First-principles data

[r²SCAN+rVV10] Si(001)-(2×1):H surface, apart from the reacting sites, reaction Ge2H6(g) → GeH3* + GeH3* (dissociative adsorption) at the two atoms of one dimer (bare Si and bare Si), lateral cell area of 2.36 nm²: length of the shorter of the two newly formed Ge–Si bonds in the product = 2.37 Å, bond length d_Ge–Si in the reaction product (longer of two new bonds) = 2.37 Å